r²SCAN molecular dynamics gives one impact of a neutral 25 eV He atom on rearranged a-Si3N4 + F + NH system (normal incidence aimed 1.77 Å from H and 1.30 Å from N, the first 0.7 Å above the top and the second at the top, slab at 0 K, host's highest atom as depth zero with negative values above it) (remark: one trajectory, not a mean; a learned potential made the glass) an instantaneous projectile kinetic energy (t = 0.4 fs) of 24.99 eV, an instantaneous projectile kinetic energy (t = 2.2 fs) of 24.94 eV, an instantaneous projectile kinetic energy (t = 4.1 fs) of 24.54 eV, an instantaneous projectile kinetic energy (t = 6 fs) of 22.81 eV, an instantaneous projectile kinetic energy (t = 8.1 fs) of 19.40 eV and an instantaneous projectile kinetic energy (t = 10.3 fs) of 14.60 eV.
r²SCAN molecular dynamics predicts that one impact of a neutral 25 eV Ar atom on fluorinated monoclinic HfO2(-111), with 18.3 F per nm² (incident at 30° from the normal, on a line that passes 1.02 Å from F 1.2 Å above the top and 1.97 Å from F 1.0 Å above the top, slab at 0 K, depths below the host's highest atom, negative above it) (remark: the total energy wasn't well conserved; one trajectory, not a mean) has an instantaneous projectile kinetic energy (t = 1.2 fs) of 25.01 eV, an instantaneous projectile kinetic energy (t = 7.1 fs) of 25.00 eV, an instantaneous projectile kinetic energy (t = 13 fs) of 24.85 eV, an instantaneous projectile kinetic energy (t = 18.9 fs) of 23.73 eV, an instantaneous projectile kinetic energy (t = 25 fs) of 18.54 eV and an instantaneous projectile kinetic energy (t = 27.5 fs) of 15.48 eV.
r²SCAN molecular dynamics predicts that one impact of a neutral 50 eV Ar atom on Si(111), with one Cl on each top Si atom (incident along the normal, aimed at a point 0.1 Å from the highest Si atom, on a line that passes 0.10 Å from Cl 2.1 Å above the top and 0.10 Å from Si at the top, slab at 0 K, depths below the host's highest atom, negative above it) (remark: one trajectory, not a mean) has an instantaneous projectile kinetic energy (t = 0.8 fs) of 50.01 eV, an instantaneous projectile kinetic energy (t = 5 fs) of 49.94 eV, an instantaneous projectile kinetic energy (t = 9.2 fs) of 48.94 eV, an instantaneous projectile kinetic energy (t = 13.5 fs) of 41.99 eV, an instantaneous projectile kinetic energy (t = 18.8 fs) of 12.19 eV and an instantaneous projectile kinetic energy (t = 20.1 fs) of 6.13 eV.
r²SCAN molecular dynamics predicts that one impact of a neutral 5 eV F atom on clean (111) surface of copper (normal impact, aim point at in-plane distances of 0.71 and 1.90 Å from two outermost-layer Cu atoms, sample at 0 K, depths referenced to the topmost host atom, negative outward) (remark: the total energy wasn't well conserved; one trajectory, not a mean) has an instantaneous projectile kinetic energy (t = 44.3 fs) of 4.64 eV, an instantaneous projectile kinetic energy (t = 53.5 fs) of 4.45 eV, an instantaneous projectile kinetic energy (t = 159.4 fs) of 1.90 eV, an instantaneous projectile kinetic energy (t = 336.9 fs) of 1.85 eV, an instantaneous projectile kinetic energy (t = 482.2 fs) of 1.35 eV and an instantaneous projectile kinetic energy (t = 686.2 fs) of 0.62 eV.
r²SCAN molecular dynamics predicts that one impact of a neutral 25 eV Kr atom on non-crystalline SiO2 with F, in reconstructed form (incidence along the surface normal, impact parameter 0.56 Å with respect to F at 1.4 Å depth and 0.92 Å with respect to Si at 2.3 Å depth, surface temperature 0 K, depth counted downward from the top host atom) (remark: the total energy wasn't well conserved; one trajectory, not a mean; a learned potential made the glass) has an instantaneous projectile kinetic energy (t = 78.2 fs) of 3.30 eV, an instantaneous projectile kinetic energy (t = 144.3 fs) of 0.08 eV, an instantaneous projectile kinetic energy (t = 257.7 fs) of 1.56 eV, an instantaneous projectile kinetic energy (t = 350.1 fs) of 1.81 eV and an instantaneous projectile kinetic energy (t = 410.1 fs) of 1.81 eV.
r²SCAN molecular dynamics gives one impact of a neutral 5 eV H atom on single-layer WS2 (at normal incidence, trajectory 0.49 Å from the outermost S and 1.42 Å from W lying 1.6 Å below the top, 0 K substrate, depths referenced to the uppermost host atom, positive downward, negative above it) (remark: one trajectory, not a mean) an instantaneous projectile kinetic energy (t = 0.3 fs) of 5.03 eV, an instantaneous projectile kinetic energy (t = 2.3 fs) of 5.04 eV, an instantaneous projectile kinetic energy (t = 4.3 fs) of 5.04 eV, an instantaneous projectile kinetic energy (t = 6.4 fs) of 4.38 eV, an instantaneous projectile kinetic energy (t = 7.8 fs) of 1.43 eV and an instantaneous projectile kinetic energy (t = 9.2 fs) of 4.37 eV.
r²SCAN molecular dynamics predicts that one impact of a neutral 50 eV Ar atom on clean (110) surface of tungsten (incident angle 75° (0° = normal), undeflected path 1.83 Å from one W and 1.43 Å from a second, both in the top layer, sample at 0 K, depths referenced to the topmost host atom, negative outward) (remark: one trajectory, not a mean) has an instantaneous projectile kinetic energy (t = 0.8 fs) of 50.02 eV, an instantaneous projectile kinetic energy (t = 5 fs) of 49.99 eV, an instantaneous projectile kinetic energy (t = 9.2 fs) of 49.99 eV, an instantaneous projectile kinetic energy (t = 13.4 fs) of 49.95 eV, an instantaneous projectile kinetic energy (t = 17.6 fs) of 49.94 eV and an instantaneous projectile kinetic energy (t = 21.8 fs) of 49.92 eV.